Q: What does PBE give for the (110) surface of zinc-blende CuCl (F-43m) (7.5 Å film)?
A: The ionization potential is 5.44 eV.

Experiment gives the (110) surface of InSb (F-43m) an ionisation energy of 4.77 eV (single crystal, (110) face, photoelectric threshold).
Q: What does vdW-DF-C09 give for the zinc blende InSb(110) surface (6.9 Å thin film)?
A: The ionization potential is 4.50 eV.